Computed values

r2SCAN meta-GGA gives tetragonal Cu4 Se3 Tl1 (P4/mmm, tetragonal) a N(E) within ~0.2 eV of E$_F$ of 0.370 states/eV per atom.